According to rev-vdW-DF2, an ordered monolayer of the aminosilane C6H17NSi (O-H* + R-SiMe2(NMe2) → O-SiMe2R* + HNMe2, R = ethyl) on OH-covered (0001) face of α-Al₂O₃ bearing 15.3 bridging OH groups per square nanometre (grafting density 3.41 molecules/nm², 2 per simulation cell) (remark: this kind of calculation missed its lab check) has a height of the monolayer's topmost atom above that of the uncoated surface, excluding hydrogen atoms of 4.2 Å.
According to ωB97M-V//ωB97X-D3(BJ), gaseous WO2 (name: tungsten dioxide) (remark: spin-contaminated) has a singlet-to-triplet electronic energy change of 0.24 eV.
At the optB88-vdW//rev-vdW-DF2 level, the reaction SiF2(CH3)2* → SiF(CH3)2* + F* on W(110) (remark: not checked against measurements) shows a ΔE_rxn (species adsorbed separately) of -0.36 eV.
At the harmonic transition-state theory on optB88-vdW//rev-vdW-DF2 level, the reaction MeCpH* → (MeCp)* + H* on Al/Sc-terminated Al3Sc(111) (MeCpH: 1-methylcyclopentadiene) (remark: the same calculation in rev-vdW-DF2 missed its lab check on barriers) shows a log10(kf/s⁻¹) at 200 °C of 10.6, a log10(kf/s⁻¹) at 300 °C of 11.0, a log10(kf/s⁻¹) at 400 °C of 11.3, a log10 of the site-normalized backward rate constant in s⁻¹ at unit coverages, 300 °C of 2.6 and a log10 of the reactive sticking coefficient at 300 °C of 0.0.
At the r²SCAN+rVV10 level, Sc-doped wurtzite GaN with Sc on 41.7% of cation sites ((0001) film, in-plane biaxial strain 0%, a single quasi-random Ga₂₈Sc₂₀N₄₈ configuration) shows a density ρ of 4.890 g/cm^3, an effective polar phonon frequency perpendicular to c of 537 cm^-1 and a c-axis effective polar phonon wavenumber of 457 cm^-1.
At the LAK level, orthorhombic Mo₂NiB₂ (r2SCAN-relaxed structure, a < b < c) shows a specific Sharvin conductance, (001) plane of 0.430 ×10¹⁵ S/m², a specific Sharvin conductance, (100) plane of 0.433 ×10¹⁵ S/m², a specific Sharvin conductance, (010) plane of 0.449 ×10¹⁵ S/m², a specific Sharvin conductance, (110) plane of 0.451 ×10¹⁵ S/m², a specific Sharvin conductance, (101) plane of 0.431 ×10¹⁵ S/m² and a specific Sharvin conductance, (011) plane of 0.446 ×10¹⁵ S/m².
At the rev-vdW-DF2 level, SiN(C(CH₃)(NCH₃))(CH₃) at the Si-terminated CoSi₂ (111) surface shows a net Bader charge of the adsorbate of -0.01 e, a Δφ on adsorption at 1.12 nm² per adsorbate of -1.89 eV and a highest adsorbate normal-mode frequency (harmonic approximation) of 3091 cm^-1.
According to r²SCAN+rVV10, a pseudomorphic Cu film on Ag(111) (coverage of 1 monolayer) has a WF of 4.44 eV, a minimum first-layer–substrate Ag distance of 2.64 Å, an average Bader charge of the first-layer atoms of 0.02 e, a surface-layer spin moment per atom, magnitude, from Hirshfeld analysis of 0.00 μB and a first moment of the top layer's d-projected DOS relative to EF of -2.14 eV.
At the DFT (LDA) level, Pca2₁ Hf₀.₅Zr₀.₅O₂ with 6.25% Ce on the cation sites ((111) film, +3% biaxial strain, Hf₁₅Zr₁₅Ce₂O₆₄ SQS cell, homogeneous polarization switching via Pbcm with O crossing the cation planes) (remark: not checked against measurements) shows a polarisation switching barrier of 170.0 meV per formula unit, an end-point energy difference of the switching path (final minus initial) at fixed dopant arrangement of -10.7 meV per formula unit and a Psp (half the switching charge along c) of 74.7 μC/cm2.
According to r²SCAN-D4//ωB97X-D3(BJ), gaseous TiF4(thf) (name: tetrafluoro(tetrahydrofuran)titanium) (remark: not checked against measurements) has an ionisation energy (vertical) of 10.71 eV, an adiabatic ionization potential (cation consists of loosely bound fragments) of 9.44 eV, a vertical electron affinity of 0.26 eV, an adiabatic electron affinity (EA_a) of 0.69 eV and a vertical detachment energy (VDE) of the anion of 1.58 eV.
According to transition-state theory on ωB97M-V//r²SCAN+rVV10, the reaction O-ZnEt* + N2O → O-Zn(OEt)* + N2 (oxidant's insertion; following O-H* + ZnEt2 → O-ZnEt* + C2H6; the grafted Zn is bonded to one O and one OH of the surface) on wurtzite ZnO(0001) with a bridging hydroxyl coverage of 5.6 OH/nm² (in-plane supercell area 1.08 nm²) (remark: not checked against measurements; a structure isn't fully relaxed; the polar slab has an unscreened field) has a log10 of the rate in s⁻¹ per unoccupied site for gas-phase reactant at 1 Torr crossing the barrier at 100 °C of -18.8, a log10 of the rate in s⁻¹ per unoccupied site for gas-phase reactant at 1 Torr crossing the barrier at 200 °C of -14.1, a log10 of the rate in s⁻¹ per unoccupied site for gas-phase reactant at 1 Torr crossing the barrier at 300 °C of -11.1, a log10 of the rate in s⁻¹ per unoccupied site for gas-phase reactant at 1 Torr crossing the barrier at 400 °C of -8.9, a base-10 logarithm of the rate constant (s⁻¹) at 100 °C, with the adsorbed state as the initial state of -13.3 and a base-10 logarithm of the rate constant (s⁻¹) at 200 °C, with the adsorbed state as the initial state of -7.8.
According to optB88-vdW//rev-vdW-DF2, the dissociation step *RhCl(CO)₂ → *RhCl(CO) + *CO on Si/Rh(111) with 9.9 Si atoms per nm² already on the surface (slab cell with a surface area of 1.01 nm²) (remark: the same calculation in rev-vdW-DF2 missed its lab check on clean surfaces' barriers) has a saddle-point energy with respect to the gaseous reactant of -2.66 eV and a change in apparent activation energy relative to the clean surface, both measured from the gas phase of 0.60 eV.